According to LAK with a full core hole on r2SCAN geometries, an O atom (of a hydroxyl; neighbours Zn at 1.99 Å (which has 4 O), Zn at 2.04 Å (6 O), In at 2.15 Å (6 O); H at 1.007 Å; 1.01 Å from the defect) at interstitial H (charge +1; as a hydroxyl; nearest metals Zn at 2.3 Å, Zn at 2.3 Å, Zn at 2.6 Å, Zn at 2.6 Å and In at 2.8 Å) in non-crystalline InGaZnO4 (1 eV smearing, energy calibration from the experimental ZnO peak position) (remark: not checked against measurements; a learned potential made the glass) has a X-ray absorption cross-section σ at O K-edge peak 1 of 5 of 0.84 Mb, an O K-edge XAS intensity at the top of peak 2 of 5 (as a cross section) of 0.83 Mb, a σ_abs at the 3rd of 5 O K-edge peaks of 1.02 Mb, a σ_abs at the 4th of 5 O K-edge maxima of 1.01 Mb and a σ_abs at the 5th of 5 O K-edge maxima of 0.49 Mb.

At the transition-state theory on r2SCAN+rVV10 level, the etch step (*O)3SiH + HF(g) + HF(g) → (*O)2SiHF + *OH + HF(g) (HF breaking the Si-O back bond, with a second HF as the proton's relay) on α-cristobalite SiO2(101) with 4.9 Si-H per nm² (1.63 nm² supercell) (remark: this method missed its lab check on barriers) shows a log10(k/s⁻¹) for barrier crossing from the adsorbed state at 25 °C of -1.8, a log10(k/s⁻¹) for barrier crossing from the adsorbed state at 250 °C of 3.7 and a log10(k/s⁻¹) for barrier crossing from the adsorbed state at 600 °C of 6.5.

At the transition-state theory on PBE0-D3(BJ) level, the gas-phase reaction B(OMe)3 → BH(OMe)2 + HCHO (remark: not checked against measurements) shows a log10[k∞(200 °C)/s⁻¹] of -20.2, a log10[k∞(300 °C)/s⁻¹] of -14.2 and a log10[k∞(400 °C)/s⁻¹] of -10.0.

According to r2SCAN-D4//PBE0-D3(BJ), the gas-phase reaction AlH2(vinyl) → AlH + C2H4 (remark: not checked against measurements) has a ΔH(298 K) of reaction of 144.1 kJ/mol.

At the harmonic transition-state theory on RPBE//rev-vdW-DF2 level, the reaction Zn(C2H5)(hfac)* → Zn(hfac)* + C2H5* on Rh(111) (hfac: hexafluoroacetylacetonate) shows a base-10 logarithm of the per-site reverse rate constant in s⁻¹ at 300 °C and unit coverages of 12.5 and a log10 of the reactive sticking coefficient at 300 °C of -9.2.

At the optB88-vdW//rev-vdW-DF2 level, the reaction Ti(N(CH3)2)3(NH3)(Cp)* → Ti(HN(CH3)2)(N(CH3)2)2(NH2)(Cp)* on N/Ti-terminated TiN(100) (remark: this method puts whole depositions too far uphill) shows a ΔE of reaction with adsorbates at infinite separation of 0.20 eV.

At the rev-vdW-DF2 on r2SCAN+rVV10 geometries level, Ne/1H-MoSe2 (one Ne atom, pristine free-standing monolayer) (remark: r2SCAN+rVV10 missed its lab check on the few such cases measured; partly strain, at r2SCAN+rVV10's lattice constant) shows a saddle-point energy for passage through the sheet, referenced to the gas phase of 6.83 eV, an Ea for membrane permeation (from the physisorbed state) of 6.87 eV and an activation energy Ea from the in-pore minimum to the highest point of the crossing path of 0.184 eV.

At the ωB97M-V/C-PCM//B3LYP-D4 level, the F⁻ pathway for Si–O cleavage of the SiO_xN_y model cluster Si(NH2)3-OSiH3 in water (3 extra explicit H2O, [etchant] = 1 M, associative pathway) (remark: this method missed its lab check) shows a Gibbs energy of activation at 25 °C taken as the largest increase from the reactants or any preceding minimum of 71.4 kJ/mol and a log10 k (Eyring, per bond, k in s⁻¹, 25 °C, 1 M etchant) of 0.3.

According to rev-vdW-DF2, S_ad on the (110) face of Cu (sulfur coverage of 1.8 nm⁻², most stable position) has a maximum displacement of the host atoms of 0.15 Å and an energy penalty for host lattice deformation of 0.14 eV.

According to PBEsol (partly with r2SCAN force constants) + T-matrix and Boltzmann transport, F_O in rutile SnO2 (charge +1, defect conc. 1E20 cm-3, w/o free-carrier scattering) (remark: the same calculation in r2SCAN missed its lab check on dopants that give free carriers; the defect's scattering is probably a little low) has an average phonon-defect relaxation rate 1/τ at 1.5 THz, force-constant change only of 0.24 ns⁻¹, an average phonon-defect relaxation rate 1/τ at 2 THz, force-constant change only of 1.1 ns⁻¹, an average phonon-defect relaxation rate 1/τ at 3 THz, force-constant change only of 16 ns⁻¹, an average phonon-defect relaxation rate 1/τ at 4 THz, force-constant change only of 11 ns⁻¹, an average phonon-defect relaxation rate 1/τ at 6 THz, force-constant change only of 31 ns⁻¹ and an average phonon-defect relaxation rate 1/τ at 8 THz, force-constant change only of 29 ns⁻¹.

According to RPBE-D3//r2SCAN+rVV10, AlMe3 adsorbed on β-Si3N4(0001) with 6.0 Cl and 6.0 NH per nm² (coverage 0.67 per nm², reacted: split into AlC2H6Cl (with Cl from the surface, unbound) and CH3 (on Si), 1 Al-C bond opened) (remark: not checked against measurements; counts from the monomer, though the vapour can be largely dimers; other products may be lower) has a ΔE_ads, reactive, from the gas phase (exothermic < 0) of -1.20 eV.

At the harmonic transition-state theory on rev-vdW-DF2 level, BH* dissociation into B* and H* on Cl-covered Mo(110) (8.9 Cl atoms nm⁻²) (1.12 nm² surface supercell) (remark: this method missed its lab check on clean surfaces' barriers; the surface itself rearranges; the layer rearranges into a higher form than its reference, and a lower one may exist; an adsorbed atom has sunk below the surface; the barrier may be too high, as the path starts above the reactants' lowest state) shows a base-10 logarithm of the per-site reverse rate constant in s⁻¹ at 300 °C and unit coverages of 7.7.

According to HSE06 on r2SCAN geometries, a Ga atom (bonded to 5 O; 3.89 Å from the defect) at an O vacancy (charge +2; the missing O was bonded to 2 In and 1 Ga; nearest metals In at 2.4 Å, Ga at 2.6 Å, Ga at 2.8 Å, In at 3.0 Å and Ga at 3.2 Å) in amorphous 1:2:1 indium-gallium-zinc oxide (remark: such values missed their lab check; a learned potential made the glass) has a ⁷¹Ga quadrupolar coupling constant C_Q of -13.1 MHz.

According to ωB97M-V/SMD//B3LYP-D4, Ge–Si bond scission in Ge(SiH3)(OH)2-SiH3, a molecular model of SiGe, via acidic hydrolysis with H3O⁺ in water (direct reaction in 1 M etchant without forming an adduct, 3 extra explicit solvent waters) (remark: this method missed its lab check; probably too high, as the hydronium must stay beside the bond; ωB97M-V's barriers for Ge and SiGe are far above those from measured etch rates) has a Gibbs energy of activation at 25 °C taken as the largest increase from the reactants or any preceding minimum of 193.7 kJ/mol, a log10 k (Eyring, per bond, k in s⁻¹, 25 °C, 1 M etchant) of -21.1 and an Eyring log(k2/M⁻¹ s⁻¹) per bond at 25 °C and infinite dilution of -21.1.

At the ωB97M-V//ωB97X-D3(BJ) level, the gas-phase dissociative electron attachment e⁻ + SiCpCl → SiCl + Cp⁻ (remark: not checked against measurements) shows a thermochemical threshold at 0 K of 1.45 eV.

According to PBEsol + non-self-consistent spin-orbit coupling on rescaled r2SCAN geometries, a free-standing 0.57 nm diameter [100] nanowire of WSi2 (I4/mmm) (6 atoms per repeat, as W2Si4, 300 K, current along the wire) (remark: not checked against measurements; partly reconstructed from the ideal cut; very sensitive to the Fermi level) has a conductance in the ballistic limit of 1.37 G₀, a Sharvin conductance per unit area of 0.424 ×10¹⁵ S/m², a ballistic conductance per unit area relative to bulk of 3.23 and a (σ/τ)/(σ/τ)_bulk at equal constant τ of 1.72.